Calculated properties

[vdW-DF-cx] Ca2SnO4 (dicalcium stannate) (Pbam, #55), Rh substitutional on Ca (RhCa), 1 in 8: net spin moment of the cell = 3 μB, largest spin moment on one atom = 2.200 μB
[r²SCAN] YAlGeO5 (Pbam), Ga substituting for Ge, 1 in 4: net spin moment of the cell = 1 μB, largest spin moment on one atom = 0.199 μB
[PBEsol+U] HfCu3Cs2F12 (R-3m, #166), neutral F self-interstitial (F_i), 36-atom cell (remark: not the ground state; doubtful: the moment doesn't fit the electron count, so bands are partly filled on this k-mesh): net spin moment of the cell = 6.556 μB, largest spin moment on one atom = 0.895 μB
[r²SCAN] scheelite-type lutetium vanadate (I41/a, #88), Ge substitutional on vanadium (Ge_V), 1 in 4: net spin moment of the cell = 1 μB, largest spin moment on one atom = 0.128 μB